Computed values

Within LAK on r2SCAN geometries, an O atom (bonded to 2 Ga and 2 Zn; to 2 Ga and 1 Zn without the defect; 2.51 Å from the defect) at an O vacancy holding one H (charge -1; as H on metal; the missing O was bonded to 1 In, 1 Ga and 1 Zn; nearest metals In at 1.5 Å, Ga at 1.7 Å, Zn at 1.9 Å, Zn at 3.4 Å and Zn at 3.4 Å) in low-density amorphous InGaZnO4 (5.24 g/cm³) (remark: such values missed their lab check; a learned potential made the glass; metals trap two of the electrons, and in HSE06 such forms are almost never as stable as charge +1) is found to have a quadrupole coupling C_Q of ¹⁷O of 4.49 MHz. N on O's site in amorphous In-Ga-Zn oxide (In:Ga:Zn = 1:4:1) (at an O site originally bonded to Ga at 1.91 Å, Zn at 1.92 Å, In at 2.44 Å) was studied in HISS (remark: a learned potential made the glass; not checked against measurements, and a related check on crystals missed; one site in one model), where its reaction energy of filling the O vacancy (negative if favourable) (from ½N2, charge 0 when empty and -1 when filled, Fermi level at the conduction band minimum) equals -1.26 eV and its reaction energy of filling the O vacancy (negative if favourable) (from ½N2, charge +2 when empty and -1 when filled, Fermi level at the conduction band minimum) equals -1.51 eV. Within PBEsol, Be and Ti co-doped wurtzite AlN (25% and 25% of cation sites, respectively) (zero stress, one Al24Be12Ti12N48 special quasirandom structure (SQS), single-domain) (remark: the same calculation in r2SCAN+rVV10 missed its lab check; linear only in small strains) is found to have a piezoelectric constant d33 of 31.5 pm/V, a piezoelectric constant d31 of -9.8 pm/V, a piezoelectric constant d15 of -0.4 pm/V and a piezoelectric constant d33,f of a clamped film (along c) of 17.95 pm/V. Within r2SCAN ΔSCF on r2SCAN+rVV10 geometries, a C atom (bonded to 2 H, C and Ga; one of 3 alike) of intact adsorbed GaEt3 on β-Si3N4(0001) with 6.0 NH2 and 6.0 NH per nm² (coverage 0.67 per nm²) (remark: not checked against measurements) is found to have a core-level C 1s binding-energy shift (relative to C bonded to 2 H, C and Ga in gaseous GaEt3) of -2.18 eV, an initial-state part of the C 1s shift (relative to C bonded to 2 H, C and Ga in gaseous GaEt3) of -1.30 eV and a final-state (screening) part of the C 1s shift (relative to C bonded to 2 H, C and Ga in gaseous GaEt3) of -0.88 eV. Within transition-state theory on rev-vdW-DF2//r2SCAN+rVV10, Mo(CO)6 adsorbed on a full inhibitor layer of methanesulfonic acid (bound by MeSO3H + OH* → CH3SO3* + H2O; 3.4 per nm²), less one molecule per cell, on amorphous SiO2 with 4.1 OH per 100 Å² of surface (surface cell area 1.45 nm²) (remark: not checked against measurements; one patch of a glass that a learned potential made; the slab has a lower form; with estimated vibrations) is found to have a Arrhenius activation energy of molecular desorption (250 °C) of 0.68 eV, a log10 of the rate constant of molecular desorption in s⁻¹ (150 °C) of 8.3, a log10 of the rate constant of molecular desorption in s⁻¹ (250 °C) of 9.9 and a log10 of the rate constant of molecular desorption in s⁻¹ (350 °C) of 10.9. [Cu(C2H7NO)2]⁺ dissolved in water (linear, singlet, ligand bound by 2 amine N, protonated at alcohol O ×2; ligand, in any protonation state: ethanolamine) was studied in B3LYP-D4/C-PCM with 12 explicit outer waters, where its mean bond length from Cu to the ligand's amine N equals 1.935 Å, its number of hydrogen bonds donated to the outer waters equals 3 and its number of hydrogen bonds accepted from the outer waters equals 3. Within RPBE//rev-vdW-DF2, Zn–Cl bond scission of ZnCl* to Zn* + Cl* over Co(0001) (remark: this method puts whole depositions too far uphill) is found to have a reaction energy (each species adsorbed separately) of 0.17 eV. Within DD-r2SCAN, a defect pair of Y replacing Al and an Al vacancy in wurtzite aluminum nitride (overall spin moment 3 μB when the defect charge is 0, 2 μB when it is -1) (remark: the spin is unsure; such values missed their lab check) is found to have a vertical emission energy if radiative (electron capture at charge 0) of 3.78 eV, a vertical photoionization energy (electron release from charge -1) of 5.02 eV, a vertical emission energy if radiative (hole capture at charge -1) of 1.63 eV and a vertical photoionization energy (hole release from charge 0) of 2.87 eV. Cr on Hf's site in monoclinic HfO2 in P21/c (charge 0, spin 1, about C1 symmetry, nucleus: Cr with 6 O at 1.80 to 2.28 Å, part of the defect and with the most spin) was studied in DD-PBE0 on HSE06 geometries (remark: transition-metal guests' couplings missed their lab check; the orbital term is left out, and may be large), where its isotropic ⁵³Cr hyperfine coupling a equals 29.4 MHz and its axial ⁵³Cr hyperfine coupling b (A∥ = a + 2b) equals -12.5 MHz. Within rev-vdW-DF2, TaF4 adsorbed on the (110) facet of Al3Ta with Al as the terminating layer is found to have a zero-point energy change on adsorption of 0.01 eV, a net Bader charge on the adsorbate of -1.89 e, a work function change on adsorption (one adsorbate per 1.4 nm²) of 0.02 eV and a highest harmonic wavenumber of the adsorbate of 461 cm-1. Within PBEsol, the fcc Rh(111) / 4 atomic planes of rock-salt TiC(001) / fcc Rh(111) junction (listed from the bottom up, matched at 15:10:15 surface cells, strained by up to 1.4%, each crystal's close-packed rows turned from the last one's by 4° then 4°, the two leads twinned) (remark: the same calculation in r2SCAN missed its lab check; an idealized interface) is found to have a work of adhesion (between the TiC and the upper Rh) of 3.29 J/m². A surface Pd atom (bonded to 12 Pd; 2.2 Å below the surface's top heavy atom; one of 16 alike) of bare (111)-oriented palladium surface was studied in r2SCAN+rVV10, where its shortest bond length Pd-Pd equals 2.74 Å and its longest bond length Pd-Pd equals 2.76 Å. Within HSE06 on r2SCAN geometries, In-site-doped InAs (F-43m) with 5.6×10²⁰ Si atoms per cm³ (3.12% of that sublattice) (regular array of uncharged dopant atoms, r2SCAN+rVV10-optimized cell of the undoped host, spin-orbit effects omitted) (remark: this method missed its lab check) is found to have a theoretical change in the band gap on doping (between the host-like band edges) of -0.090 eV. Within RPBE, Rh vacancy in Rh in Fm-3m (remark: the same calculation in r2SCAN missed its lab check on diffusion in compounds, but not in pure metals) is found to have a formation energy of 1.68 eV. Within r2SCAN+rVV10, tetragonal (P42/nmc) HfO2 with Y on 6.25% of the cation sites and F on 3.12% of the anion sites (stress-free, one quasi-random Hf30Y2O62F2 cell) (remark: the tetragonal cell is distorted, and is tetragonal only on average; the atoms moved further after the cell was relaxed, which leaves some stress) is found to have an effective coordination number of Y of 7.5, a mean bond length of Y of 2.300 Å, an effective coordination number of Hf of 6.6, a mean bond length of Hf of 2.129 Å, an effective coordination number of O of 3.3 and a mean bond length of O of 2.136 Å. the gas-phase reaction AsH2(OEt) → AsH3 + MeCHO was studied in transition-state theory on PBE0-D3(BJ) (remark: not checked against measurements), where its log10 of the high-pressure rate constant in s⁻¹ (200 °C) equals -16.7, its log10 of the high-pressure rate constant in s⁻¹ (300 °C) equals -11.4 and its log10 of the high-pressure rate constant in s⁻¹ (400 °C) equals -7.7. BClI2 → BClI + I (gas phase) was studied in CCSD(T)//ωB97X-D3(BJ) (remark: not checked against measurements), where its bond dissociation energy at 0 K equals 3.30 eV. the gas-phase dissociative ionization e⁻ + InCl2(StBu) → InCl2 + StBu⁺ (rearranged) + 2 e⁻ was studied in r2SCAN-D4//ωB97X-D3(BJ) (remark: not checked against measurements), where its thermochemical threshold energy at 0 K equals 9.02 eV. An O vacancy in rutile (titanium dioxide) (charge +1, spin 1/2, about Cs symmetry, nucleus: O with 3 Ti at 1.87 to 2.05 Å, 2.05 Å from the atom with the most spin) was studied in PBEsol on HSE06 geometries (remark: the defect's images may have set the spin's place; its structure isn't quite that of the measured centre), where its isotropic ¹⁷O hyperfine coupling a equals 3.44 MHz, its axial ¹⁷O hyperfine coupling b (A∥ = a + 2b) equals -1.15 MHz, its quadrupole coupling eQVzz/h of ¹⁷O equals 1.40 MHz and its net spin on the atom (in its Voronoi cell) equals 0.010 electrons. Within r2SCAN on r2SCAN+rVV10 geometries, one triplet O2 molecule in phosphosilicate glass with one P to eight Si (modelled as Si32P4O74) (at one cell's bottleneck, in a ring of 9 Si, 1 P and 10 O atoms, centred 2.06 Å from the nearest atom of the undisturbed glass, closest contact O to O 2.51 Å) (remark: not checked against measurements; the glass is a bond-switching model; the search can miss sites where the gas takes an electron or reacts) is found to have a barrier to permeation (highest point of the easiest path through the glass, relative to the free gas) of 0.79 eV and a barrier to diffusion (highest point of the easiest path through the glass, relative to the lowest site) of 0.83 eV. Within PBEsol, a 5-atom Au cluster on bare TaC(100) (lowest form found, unreacted with the surface) (remark: the same calculation in r2SCAN+rVV10 missed its lab check; a larger cell may hold a lower, longer shape) is found to have a binding energy per atom against isolated adatoms (positive if bound) of 0.39 eV, an energy to detach one atom as an isolated adatom of 0.69 eV, an energy per atom relative to the bulk metal of 0.52 eV, a binding energy per atom against free atoms (positive if bound) of 3.21 eV and an energy to split into adsorbed clusters of 3 and 2 atoms of 1.05 eV. Within r²SCAN, the extrinsic SF on (0001) in scandium in P6_3/mmc, #194 (remark: not checked against measurements) is found to have a fault energy of 299 mJ/m² and a fault energy before relaxation of 315 mJ/m². Within r²SCAN, Zn at the Σ7 (21-30)[0001] symmetric tilt grain boundary in hcp Ru (substituting on the most compressed Ru site, one solute atom per 0.61 nm²) (remark: this method missed its lab check) is found to have a segregation energy from a substitutional site in bulk Ru (negative if bound) of -0.67 eV. MoOCl4 adsorbed on Ir (111), bare (at a gas pressure of 10 Pa, in a 1.02 nm² simulation cell) was studied in transition-state theory on r2SCAN+rVV10 (remark: a lower, reacted state exists; the adsorbed molecule has a nearly broken bond), where its log10 of the equilibrium fractional coverage by the intact molecule, ignoring reactions (250 °C) equals 0.0. Within HSE06 on r2SCAN geometries, an O atom (bonded to 1 In, 1 Ga and 1 Zn at 1.80 to 2.07 Å) in amorphous InGaZnO_x (In/Ga/Zn molar ratio 1/3/2) (no defects, quench #1) (remark: such values missed their lab check; a learned potential made the glass) is found to have a quadrupole coupling C_Q of ¹⁷O of 3.66 MHz. solid Al(C11H22N3Si2)(Me)2 (C11H22N3Si2 has SMILES C[Si](C)(C)[N-]c1cccc(N[Si](C)(C)C)n1) (molecular crystal, space group P21/c, Z = 4 in the primitive cell) was studied in rev-vdW-DF2 (remark: this method missed its lab check on differences between like compounds; this functional's sublimation energies depend on the pseudopotentials), where its static sublimation energy (no vibrations) equals 119.7 kJ/mol, its sublimation enthalpy at 298 K (estimated as the static energy minus 2RT) equals 114.8 kJ/mol, its energy to separate the crystal into unrelaxed molecules equals 125.7 kJ/mol and its energy change of a free molecule on relaxing from its shape in the crystal equals -5.9 kJ/mol. A defect pair of Ga on a lattice site and Ga on a lattice site in silicon-I (charge -1, spin 1/2, about D3d symmetry, nucleus: Si with 4 Si at 2.35 to 2.36 Å, 5.87 Å from the atom with the most spin, mean of 6 alike) was studied in r2SCAN on HSE06 geometries, where its net spin on the atom (in its Voronoi cell) equals 0.013 electrons. Mo on the Si site at the Σ11 (113)[1-10] symmetric tilt grain boundary of fluorite-structured CoSi2 (segregant areal density 1.07 nm^-2) was studied in PBEsol (remark: not checked against measurements), where its segregation energy from the same sort of site in bulk CoSi2 (negative if bound) (most stable site) equals -0.24 eV. Within r²SCAN, the N-for-O substitution in amorphous In-Zn oxide with 2 In to every 1 Zn (O site originally coordinated by three In at 2.04, 2.05 and 2.11 Å, Fermi level at the CBM, relative to ½N2 and ½O2) (remark: a learned potential made the glass; not checked against measurements, and a related check on crystals missed; a single hole may be bound too weakly; one site in one model) is found to have a formation energy (charge 0) of 4.73 eV. Within rev-vdW-DF2, O_ad on free-standing ML GaS (remark: the same atoms are lower as another defect; not checked against measurements) is found to have a binding energy of the free neutral atom to the sheet (positive if bound) of 3.37 eV. the gas-phase reaction e + TeF → F⁺ + Te + 2e was studied in r2SCAN-D4//ωB97X-D3(BJ) (remark: not checked against measurements), where its thermochemical threshold energy at 0 K equals 21.05 eV. Within scalar-relativistic r2SCAN, an isolated neutral H–Se atom pair (ΔE = E_pair − ΣE_atom, lowest electronic state identified) (remark: not checked against measurements) is found to have an interaction energy (0.25 Å apart) of 439.2 eV, an interaction energy (0.3 Å apart) of 288.0 eV, an interaction energy (0.35 Å apart) of 199.3 eV, an interaction energy (0.4 Å apart) of 143.9 eV, an interaction energy (0.45 Å apart) of 107.0 eV and an interaction energy (0.5 Å apart) of 81.00 eV.